DFT results

MgSnO2 (P4/nmm) | vdW-DF-cx | E_form: -1.88 eV/atom
Ca2TiSnO6 (Fm-3m) | r2SCAN meta-GGA (remark: doubtful: it includes the strain energy of another functional's geometry) | E_form: -2.89 eV/atom
ZrNbO4 (P-4m2) | SevenNet-0 (machine-learned potential) | E_form: -2.81 eV/atom
BaPbP (P-6m2) | AM05 | E_form: -0.51 eV/atom
Zr3TiO8 (Amm2) | DFT (PBEsol) | E_form: -3.36 eV/atom
zinc-blende indium antimonide | PBE+SOC | E_form: -0.12 eV/atom; vs measured: formation enthalpy = -30.5 kJ/mol (zincblende, 300 K)
KCrAs2S7 (C2) | DFT (PBE) (remark: doubtful: it includes the strain energy of another functional's geometry) | E_form: -0.38 eV/atom
ScInGa2O6 (P-3m1) | SevenNet-l3i5 (machine-learned potential) | E_form: -2.20 eV/atom